{"compound": "CsSnIBr2 perovskite", "space_group": "P4/mmm", "system": "ε = +2% along [110], all other strain components zero", "method": "DFT (r2SCAN)", "elastic strain energy [meV atom⁻¹]": 1.682, "uniaxial normal stress (compression negative) [GPa]": 0.671}
{"compound": "Al4PAs2Sb", "space_group": "Pm", "system": "-2.25% biaxial strain in the (010) plane, other dimensions held", "method": "DFT-PBEsol", "elastic strain energy [meV atom⁻¹]": 13.19, "average in-plane normal stress (+ tensile, − compressive) [GPa]": -4.059}